formula, symmetry, case, functional, surface energy [J/m²]
Ta3Se4, "P6_3/m, #176", (11-20) face, r²SCAN+rVV10, 0.91
ordered Mg0.5Zn0.5O, "Pna2_1, #33", (010) face, DFT-r2SCAN, 1.35